Computed values

## otherwise clean germanium (001)-(2×1) surface, reaction SbH2* → SbH* + H* (decomposition of an adsorbed fragment; the group's H moves to a surface Ge atom that is bonded to its site, and its Sb atom bonds to a surface Ge atom that is bonded to its site) at neighbouring atoms of two dimers in one row (Ge-SbH2 and Ge-H), cell cross-section 2.56 nm² parallel to the surface
r²SCAN+rVV10 results
zero-point correction to the activation barrier: 0.00 eV

## clean (1̄11) face of m-HfO₂, reaction GaMe3 → GaMe2* + Me* (dissociative adsorption), calculated in a cell of 1.31 square nanometers
r²SCAN+rVV10 results
remark: the saddle may be that of another motion
zero-point correction to the activation barrier (from the adsorbed state): -0.03 eV
zero-point correction to the transition-state energy (relative to the separated reactants): -0.02 eV